First-principles data

Crystal, Symmetry, System, Theory, Remark, Result
NiSrGe, Pnma, "r2SCAN-relaxed structure, b < a < c", r²SCAN, -, areal ballistic conductance for transport normal to the (111) plane 0.299 ×10¹⁵ S/m²
a-InGaZnO4 at a low density of 4.75 g/cm³, -, "In atom (neighbours O at 2.10, 2.10, 2.11, 2.19 and 2.20 Å; nearest metal In at 3.15 Å; 2.34 Å from the defect) at an O vacancy (charge +1; the missing O was bonded to 1 In, 2 Ga and 1 Zn; nearest metals Ga at 1.9 Å, Ga at 2.1 Å, In at 2.3 Å, Zn at 2.5 Å and Ga at 2.9 Å)", HSE06 on r2SCAN geometries, not checked against measurements; a learned potential made the glass; this method's Ga and In couplings were 30 to 70% too small in two measured radicals; the isotropic part lacks core polarization; this form is never the stable one in HSE06, Fermi contact term for ¹¹⁵In 202 MHz; principal value of A(¹¹⁵In) with the smallest magnitude 196 MHz; intermediate-magnitude principal value of the ¹¹⁵In hyperfine tensor 197 MHz; ¹¹⁵In A-tensor principal value (largest by absolute value) 213 MHz
bare Cu(111), -, "tricarbonyl(trimethylenemethane)ruthenium adsorbed on a full inhibitor layer of benzotriazole (bound by benzotriazole → C6H4N3* + ½ H2; 4.7 per nm²), less one molecule per cell,, 1.48 nm² cell, gas at 10 Pa", transition-state theory on optB88-vdW//r2SCAN+rVV10, not checked against measurements; with estimated vibrations, "log10 θeq of the intact molecule at 250 °C, neglecting reactions -7.4"
"MoO2(OH)-OMoO2OH + HF2⁻ + NH4⁺ reaction (aqueous, Mo-O cleavage, MoO3 cluster model)", -, "3 additional explicit water molecules, 1 M preassociated etchant, incoming ligand binds to the metal first", B3LYP-D4/C-PCM, "this method missed its lab check; the metal has fewer neighbors than in many solids, so may react far more easily than its film; the metal may hold too few waters; ωB97M-V's barriers on metals are below measured ones; forms with a further bridge, which can be much lower, were left out", Gibbs energy change at 25 °C on going from the structure at the foot of the ωB97M-V barrier to the one at its top -9.5 kJ mol⁻¹
the gas-phase reaction Zn(OMe)2 → ZnH(OMe) + HCHO, -, -, transition-state theory on r2SCAN-D4//PBE0-D3(BJ), not checked against measurements, log10 of the high-pressure-limit rate constant in s⁻¹ at 200 °C -3.3; log10 of the high-pressure-limit rate constant in s⁻¹ at 300 °C -0.4; log10 of the high-pressure-limit rate constant in s⁻¹ at 400 °C 1.6
neutral aqueous hydrolysis of the Si-O bond in the HSQ model cluster SiH2(OSiH3)-OSiH3, -, "pure water, 3 explicit water molecules added, via the associative pathway", ωB97M-V/SMD//B3LYP-D4, "this method missed its lab check; in ωB97M-V/SMD it lies below a neighboring minimum, so is no barrier from that side; the vibrations don't confirm a saddle", "ΔG_TS1 relative to the sum of the isolated reactants (Si–O bond making, T = 25 °C) 39.9 kJ mol⁻¹"
amorphous Al2O3 with 7.2×10¹⁴ OH/cm², -, "reaction OH* + CF3C2H4SH → C3H4F3S* + H2O, cell footprint 1.11 nm², gas pressure set to 10 Pa", transition-state theory on rev-vdW-DF2//r2SCAN+rVV10, not checked against measurements; one patch of a glass that a learned potential made; the slab has a lower form, kB T² d ln k_des/dT for the gaseous product at 250 °C 0.70 eV; decadic logarithm of the rate constant for release of the gaseous product from the surface in s⁻¹ at 250 °C 8.8
reaction of HF2⁻ with Ge(GeH3)(OH)2-H (a germanium cluster model) in water that breaks the Ge–H bond, -, "3 extra explicit H2O, [etchant] = 1 M, direct, adduct-free alternative to the lowest pathway found", ωB97M-V/C-PCM//B3LYP-D4, this method missed its lab check; ωB97M-V's barriers for Ge and SiGe are far above those from measured etch rates, "ΔG‡(25 °C, largest rise from reactants or any earlier minimum) 116.5 kJ mol⁻¹"
amorphous SiO2 with 4.1×10¹⁴ OH/cm², -, "bis(2,4-dimethylpentadienyl)ruthenium adsorbed on a full inhibitor layer of acetic acid (bound by AcOH + OH* → C2H3O2* + H2O; 3.4 per nm²), less one molecule per cell,, simulation cell cross-section 1.45 nm²", transition-state theory on optB88-vdW//r2SCAN+rVV10, not checked against measurements; one patch of a glass that a learned potential made; the slab has a lower form; with estimated vibrations, "Arrhenius activation energy Ea,des for desorption of the intact molecule, T = 250 °C 0.95 eV; log10 of the molecular desorption rate constant in s⁻¹ at 150 °C 7.6; log10 of the molecular desorption rate constant in s⁻¹ at 250 °C 9.8; log10 of the molecular desorption rate constant in s⁻¹ at 350 °C 11.2"
Al(hfac) adsorbed on Ru(0001), -, hfac: hexafluoroacetylacetonate, rev-vdW-DF2, -, q_Bader(ads) -0.29 e; ΔΦ_ads at an area of 1.59 nm² per adsorbate -0.05 eV; highest adsorbate normal-mode frequency (harmonic approximation) 3052 cm-1
C2H2 on Mo/N-terminated β-Mo2N(001), -, -, detailed balance with unit sticking on RPBE//rev-vdW-DF2, the same calculation in rev-vdW-DF2 missed its lab check on binding energies, log10 k_des (s⁻¹) at 200 °C -3.7; log10 k_des (s⁻¹) at 300 °C -0.2; log10 k_des (s⁻¹) at 400 °C 2.3
"substrate-free HfO2 film with a thickness of 8 cation layers, cut parallel to the (001) plane of the polar Pca21 crystal", -, "c as the polar axis, 1×2 slab, 1 O²⁻ removed from the negative side and placed on the positive side in each 52 Å² cell", r2SCAN+rVV10, not checked against measurements, mean cation–O bond length for 2-coordinate O on the negatively polarized surface 2.00 Å; average Bader charge of O bonded to 2 cations at the negative polar face -1.23 e; mean cation–O bond length for 3-coordinate O on the negatively polarized surface 2.15 Å; average Bader charge of O bonded to 3 cations at the negative polar face -1.34 e; mean cation–O bond length for 4-coordinate O on the negatively polarized surface 2.19 Å; average Bader charge of O bonded to 4 cations at the negative polar face -1.36 e
bare GaAs (110) substrate, -, "Hf atom (bonded to 4 Cl, and to 2 As and Ga of the surface) of intact adsorbed HfCl4, coverage 0.74 × 10¹⁴ cm⁻²", r2SCAN ΔSCF on r2SCAN+rVV10 geometries, not checked against measurements; less sure for a transition metal in a compound, ΔBE_initial(Hf 4f7/2) vs. Hf bonded to 4 Cl in HfCl4(g) -0.05 eV
gaseous Al(NH2)3, -, -, PBE0-D3(BJ), a structure keeps a stray imaginary mode, Al-N bond length (central atom to ligand) 1.771 Å; IAO charge on the central Al 1.31 e; net atomic charge of the central aluminum atom by Bader partitioning 2.46 e
gaseous ScMe3, -, name: trimethylscandium, ωB97M-V//ωB97X-D3(BJ), not checked against measurements, vertical ionisation energy (VIE) 8.94 eV; first adiabatic ionization energy 8.17 eV; vertical electron affinity 0.35 eV; adiabatic electron affinity Eea 0.53 eV; anion vertical detachment energy 0.65 eV
an isolated pair of neutral N and Ca atoms, -, "lowest electronic state found, the interaction energy over the bare nuclei's repulsion", scalar-relativistic r2SCAN, not checked against measurements, φ(r = 0.35 Å) 0.160; φ(r = 0.4 Å) 0.132; φ(r = 0.45 Å) 0.112; φ(r = 0.6 Å) 0.0654; φ(r = 0.7 Å) 0.0427; φ(r = 0.8 Å) 0.0273
amorphous In-Ga-Zn-O (In:Ga:Zn = 2:1:1), -, "O atom (neighbours Zn at 2.05 Å (which has 4 O), In at 2.08 Å (5 O), In at 2.20 Å (5 O), In at 2.36 Å (6 O); 2.45 Å from the defect) at interstitial H (charge 0; as H on metal; nearest metals Zn at 1.7 Å, In at 2.1 Å, Zn at 2.6 Å, In at 2.8 Å and In at 3.0 Å)", r²SCAN, a learned potential made the glass; the structure isn't a minimum in HSE06; this form is never the stable one in HSE06, spin-up minus spin-down s-electron count in the atomic PAW sphere 0.004 electrons; α minus β p-electron population in the atom's PAW sphere 0.136 electrons
cyclo[C(CH2)CHCHCHCH] adsorbed on Sc/Si-terminated ScSi(010) (axes c < a < b), -, -, detailed balance with unit sticking on rev-vdW-DF2, this method missed its lab check on binding energies, log10 k_des (s⁻¹) at 200 °C -15.3; log10 k_des (s⁻¹) at 300 °C -9.6; log10 k_des (s⁻¹) at 400 °C -5.6
TaTiN2, I4_1/amd, "vacancy-assisted Ni migration, ordered alloy, substitutional on the N site, paired with a N vacancy", PBEsol on r2SCAN geometries, not checked against measurements, "Eb(solute–vacancy), with Eb > 0 for attraction 0.59 eV"
polar o-ZrO2 with 3.12% of the cations replaced by Be and 1.56% of the O sites left vacant as compensation, -, "ε_biax = +2%, (111) film, one Zr31BeO63 SQS, monodomain, axes: 1 long, 3 along P (P = 0 in fluorite)", r2SCAN+rVV10, -, clamped-ion contribution to the piezoelectric constant e33 0.57 C/m²; e33^int -2.58 C/m²; clamped-ion component C33 of the elastic tensor 418 GPa
Si_Ru substitutional defect at the Σ7 (321)[-111] symmetric tilt GB in RuAl (CsCl type), -, "solute replacing Ru at 1.2 Å from the GB plane, coverage of 1 atom per 1.00 nm²", r²SCAN, not checked against measurements, E_seg relative to a substitutional site in bulk RuAl (negative if bound) -0.90 eV
β-Si3N4(0001) with NH2 and NH coverages of 6.0 and 6.0 nm⁻², -, "band of the antisymmetric N-H stretch of hydrogen-bonded NH2 bonded to Si (the lower in wavenumber of 2 such; 3 modes per cell) at the reacting site after the step N-MoF5* + NH3 → N-MoF4(NH2)* + HF (earlier: MoF6 binds at N-H and loses F as HF; one surface proton had also moved), supercell cross-section 1.5 nm²", r2SCAN+rVV10, such values missed their lab check in r2SCAN+rVV10; the product may have lower forms, ν̃_harm of the band's lowest-wavenumber component 3563 cm-1; maximum harmonic wavenumber among the band's modes 3579 cm-1
methyl-terminated OSG (SiCOH) with Me/Si = 1.0 (Si22C22O33H66 cell), -, "reaction Si-CH3 + NH3 → Si-NH2 + CH4 of one molecule with one Si-CH3 bond, search over bonds of this kind, lowest result", rev-vdW-DF2 on r2SCAN+rVV10 geometries, the same calculation in r2SCAN+rVV10 missed its lab check on reaction energies; the glass is a bond-switching model, "final-state energy relative to the free reactant molecule and pristine glass (by-product in the gas phase, negative if exoergic) -0.74 eV"
*Ta(NH2)F3 → *Ta(HF)(NH)F2 on ε-TaN(10-11) (N-terminated), -, -, harmonic transition-state theory on r2SCAN+rVV10//rev-vdW-DF2, the same calculation in rev-vdW-DF2 missed its lab check on barriers, log10 of the forward rate coefficient in s⁻¹ at 200 °C -8.4; log10 of the forward rate coefficient in s⁻¹ at 300 °C -4.4; log10 of the forward rate coefficient in s⁻¹ at 400 °C -1.5; log10(k_rev/s⁻¹) at 300 °C 7.2